DFT results

MgZn$_2$Se$_2$Te (#8); hybrid DFT (HSE06); calculated band gap: 2.47 eV
LiH$_3$O$_2$ (#12); DD-PBE0; calculated band gap: 9.57 eV
HfTaAl2 (Cmmm), on the lattice of TiTaAl2; DFT-PBEsol; calculated band gap: 0.00 eV
Cs$_2$H$_2$FI$_3$ (#42); GW (G0W0@r2SCAN); calculated band gap: 5.79 eV
TaTi$_2$N$_3$ (#186); MS1; calculated band gap: 0.00 eV
TiNiGa (#189); DFT-PBEsol; calculated band gap: 0.00 eV
Sn6SSe3Te2 (Pmm2), on the lattice of Pb6SSe3Te2; DFT (LDA); calculated band gap: 0.00 eV
Ag$_2$SiS$_3$ (#36); DFT (r2SCAN); calculated band gap: 1.69 eV